{"formula": "a-InGaZnO4 obtained at a quenching rate of 3 K ps⁻¹", "case": "O atom (bonded to 1 In and 2 Ga; 3.23 Å from the defect) at an O vacancy (charge +2; the missing O was bonded to 3 In; nearest metals In at 1.9 Å, In at 2.3 Å, In at 2.3 Å, Ga at 3.0 Å and Ga at 3.5 Å)", "xc": "HSE06 on r²SCAN geometries", "remark": "such values missed their lab check; a learned potential made the glass", "quadrupole coupling C_Q of ¹⁷O [MHz]": 2.37}